First-principles data

Task: estimate the DFT-PBEsol result for tetragonal Ba2ZrSnO6 (P4/mmm) ((001) in-plane biaxial strain of -2.4%).
Answer: strain energy per atom 19.48 meV per atom and half-trace of the in-plane stress tensor (compression negative) -9.229 GPa

Q: What does MACE-MPA-0 (machine-learned potential) give for tetragonal Ba2TiTaO6 (P4/mmm) (biaxially strained by -3% in the (110) plane, cell otherwise fixed)?
A: The strain energy per atom is 31.65 meV per atom and the half-trace of the in-plane stress tensor (compression negative) is -13.53 GPa.

Q: What does Tersoff (force field) give for 4H-Ge (P63/mmc) ((10-10) in-plane biaxial strain of +1.5%)?
A: The strain energy per atom is 5.391 meV per atom and the half-trace of the in-plane stress tensor (compression negative) is 2.484 GPa.

Q: What does PET-OMAD-S (machine-learned potential) give for orthorhombic TiTaSiGe (Pmmm) (under uniaxial strain of +2% in the [100] direction)?
A: The strain energy per atom is 1.431 meV per atom and the uniaxial tensile stress (negative in compression) is 1.046 GPa.

Q: What does GFN1-xTB (tight binding) give for orthorhombic Si2GeSn (Pmm2) ((001) in-plane biaxial strain of +1%)?
A: The strain energy per atom is 1.435 meV per atom and the half-trace of the in-plane stress tensor (compression negative) is 0.913 GPa.

Task: estimate the PET-OMat-S (machine-learned potential) result for orthorhombic SnBi2Se2S (Imm2) (uniaxial [010] strain of +1%, laterally clamped).
Answer: strain energy per atom 1.123 meV per atom and uniaxial tensile stress (negative in compression) 1.314 GPa

Q: What does DFT-PBEsol give for orthorhombic Fe6CoNi (Amm2) ((001) in-plane biaxial strain of +1%) (remark: doubtful)?
A: The strain energy per atom is 2.169 meV per atom.

Task: estimate the DFT-PBE result for Al4PAs2Sb (Pmm2) (+2.4% uniaxial strain along [100]).
Answer: strain energy per atom 4.174 meV per atom and uniaxial tensile stress (negative in compression) 2.283 GPa

Task: estimate the MACE-MPA-0 (machine-learned potential) result for monoclinic Co2PdFe (P21/m) ((001) in-plane biaxial strain of -0.75%).
Answer: strain energy per atom 0.230 meV per atom and half-trace of the in-plane stress tensor (compression negative) -0.417 GPa

Q: What does DFT-PBE give for Ga3AlN4 (P3m1) (-0.75% uniaxial strain along [0001])?
A: The strain energy per atom is 0.699 meV per atom and the uniaxial tensile stress (negative in compression) is -2.486 GPa.

Task: estimate the MACE-MPA-0 (machine-learned potential) result for Si7C (C2/m) (+1.5% biaxial strain in the (001) plane).
Answer: strain energy per atom 3.829 meV per atom and half-trace of the in-plane stress tensor (compression negative) 2.276 GPa

Q: What does DFT-PBEsol give for rhombohedral Li2NbOsO6 (R3) (biaxially strained by -2.4% in the (0001) plane, cell otherwise fixed) (remark: doubtful)?
A: The strain energy per atom is 11.39 meV per atom and the half-trace of the in-plane stress tensor (compression negative) is -7.859 GPa.

Q: What does PET-OMat-S+D3(BJ) (machine-learned potential) give for Hf2ZrTiS8 (P2/m) (+4.5% uniaxial strain along [010], other dimensions held)?
A: The strain energy per atom is 17.17 meV per atom and the uniaxial tensile stress (negative in compression) is 5.647 GPa.

Task: estimate the DFT-r2SCAN result for monoclinic YSc4InN6 (Cm) (uniaxial [010] strain of -4.5%, laterally clamped) (remark: doubtful: two programs disagree under PBEsol).
Answer: strain energy per atom 33.70 meV per atom

Task: estimate the PET-OMat-S (machine-learned potential) result for Zr2CSn MAX phase (P63/mmc) ((0001) in-plane biaxial strain of -0.75%).
Answer: strain energy per atom 1.642 meV per atom and half-trace of the in-plane stress tensor (compression negative) -1.952 GPa

Q: What does PET-OMat-S (machine-learned potential) give for a sheet of HfSSe (+0.8% equibiaxial in-plane strain)?
A: The strain energy per atom is 1.464 meV per atom and the average in-plane stress σ_2D (+ tensile, − compressive) is 0.709 N/m.